First-principles data

Compound	Case	Theory	Remark	Infrared band strength per cell, summed over the two in-plane axes [km/mol]
OH-terminated α-cristobalite SiO2(101) with 4.9 single Si-OH groups per nm²	band of the O-H stretch of hydrogen-bonded OH bonded to Hf and Si (one mode per cell) at the reacting site after the step O-HfCl3* + H2O2 → O-HfCl2(OOH)* + HCl (earlier: HfCl4 binds at O-H and loses Cl as HCl), 1.6 nm² surface cell	DFT-PBEsol	not checked against measurements; the product may have lower forms; rough, from few k-points	550